Calculated properties

[r2SCAN+rVV10] SiCl4 adsorbed on H-terminated 4H-SiC(0001), with one H on each top Si atom, associative (non-dissociative) adsorption at 1.02 nm⁻²: shortest nonbonded Cl···H distance between adsorbate Cl and surface H = 3.15 Å, largest-magnitude change in Si-Cl bond length on adsorption (signed) = 0.001 Å
[rev-vdW-DF2] the reaction OH* → H* + O* on Cu(111) (remark: this method missed its lab check): activation energy (Ea) relative to the adsorbed reactant state = 1.64 eV